DFT results

## a rearranged form of amorphous InGaZnO4 with OH, after replacing 3.4 OH per nm² by F, 1.16 nm² cell
r2SCAN+rVV10 results
remark: one patch of a glass that a learned potential made
shift of the vacuum level from the unmodified surface (against the potential deep in the slab): 0.94 eV

## single-silanol-terminated (101) surface of α-cristobalite SiO₂ with a hydroxyl density of 4.9 nm⁻², etch step (*O)2TiF2 + HCl(g) → (*O)TiClF2 + *OH (HCl breaking the Ti-O back bond; once the site has reacted with 1 HF; Ti in place of the reacting Si atom; the site also has a dative bond to *OH), in-plane cell area of 1.63 nm²
transition-state theory on HSE06-D3(BJ)//r2SCAN+rVV10 with a ωB97M-V cluster correction results
remark: r2SCAN+rVV10 missed its lab check on barriers
log10 of the rate of crossing the barrier in s⁻¹ (from the gas at 1 Torr, per free site, 25 °C): -4.3
log10 of the rate of crossing the barrier in s⁻¹ (from the gas at 1 Torr, per free site, 250 °C): -1.5
log10 of the rate of crossing the barrier in s⁻¹ (from the gas at 1 Torr, per free site, 600 °C): 0.1
log10 of the rate constant of crossing the barrier in s⁻¹ (from the adsorbed state, 25 °C): 1.0
log10 of the rate constant of crossing the barrier in s⁻¹ (from the adsorbed state, 250 °C): 5.7
log10 of the rate constant of crossing the barrier in s⁻¹ (from the adsorbed state, 600 °C): 8.1